DFT results

AuClSe [P-1, #2]
functional: HSE06+D3(BJ)
calculated band gap: 1.17 eV